Simulation summary

Q: What does HSE06 hybrid DFT give for vacancy-ordered double perovskite Rb2ZrCl6 (space group Fm-3m)?
A: The calculated smallest valence-to-conduction band separation at the same k-point is 4.84 eV.